{"formula": "monolayer MoₓW₁₋ₓTe₂ (x = 0.25) stacked on monolayer MoTe₂", "xc": "r²SCAN+rVV10 with HSE06 band edges", "remark": "this method failed a lab check: barrier for holes", "hole barrier from the lower sheet into the upper [eV]": -0.270}
{"formula": "CdS0.9375Te0.0625/Hg0.3125Zn0.6875Se on InP(001)", "xc": "HSE06 + spin-orbit coupling", "electron barrier from the first layer into the second [eV]": -0.100, "hole barrier from the first layer into the second [eV]": -0.478, "calculated first layer's gap [eV]": 1.790, "calculated second layer's gap [eV]": 1.212}
{"formula": "hexagonal Ti₂AlC (0001) on tetragonal CdZnTe₂ (100) [zincblende (110)]", "xc": "r²SCAN+rVV10", "remark": "this method failed a lab check: work of separation", "work of separation [J/m²]": 2.31}
{"formula": "interface of KTaₓNb₁₋ₓO₃ (x = 0.25) with LaGaₓSc₁₋ₓO₃ (x = 0.25), strained to LaGa₀.₂₅Sc₀.₇₅O₃ (001)", "xc": "a dielectric-dependent hybrid + spin-orbit coupling", "hole barrier from the first layer into the second [eV]": 0.175, "calculated first layer's gap [eV]": 2.980, "calculated second layer's gap [eV]": 6.390}
{"formula": "interface of PbSnₓTi₁₋ₓO₃ (x = 0.25) with KTaO₃, strained to SrTiO₃ (001)", "xc": "a dielectric-dependent hybrid + spin-orbit coupling", "remark": "this method failed a lab check: barrier for electrons", "electron barrier from the first layer into the second [eV]": 0.140}
{"formula": "tetragonal CuAl₂ (101) on orthorhombic Cu₂CdSiS₄ (010)", "xc": "r²SCAN+rVV10", "remark": "this method failed a lab check: work of separation", "work of separation [J/m²]": 0.91}
{"formula": "hexagonal NbAu₂ (11-20) on cubic Co₂MnSi (110)", "xc": "r²SCAN+rVV10", "work of separation [J/m²]": 3.99, "shortest distance across [Å]": 2.62, "contact potential [eV]": 0.40}
{"formula": "interface of LaScO₃ with KTaO₃, strained to La₀.₅Bi₀.₅ScO₃ (001)", "xc": "a dielectric-dependent hybrid + spin-orbit coupling", "hole barrier from the first layer into the second [eV]": -0.026, "calculated first layer's gap [eV]": 6.178, "calculated second layer's gap [eV]": 3.669}
{"formula": "hexagonal Mg₃BN₃ (10-10)/rhombohedral MgAl₂Se₄ (0001) stack", "xc": "r²SCAN+rVV10 with HSE06 band edges", "valence offset (film less substrate) [eV]": 0.96, "conduction offset (film less substrate) [eV]": 1.58}
{"formula": "a-SiO₂/Ge₇Sn gate stack", "xc": "dielectric-dependent PBE0", "remark": "a learned potential made the glass; this method failed its lab check", "calculated insulator gap [eV]": 9.830}
{"formula": "Fe (110) deposited on SrF₂ (111)", "xc": "r²SCAN+rVV10", "remark": "this method failed a lab check: a work of adhesion's change between two substrates", "work of separation [J/m²]": 0.58, "work of adhesion (at most twice the metal's surface energy) [J/m²]": 0.58, "contact angle [degrees]": 143}
{"formula": "monoclinic GdTaO₄ (001) on trigonal AlPO₄ (10-10)", "xc": "r²SCAN+rVV10", "work of separation [J/m²]": 0.97, "shortest distance across [Å]": 1.71, "interface dipole [eV]": 2.43}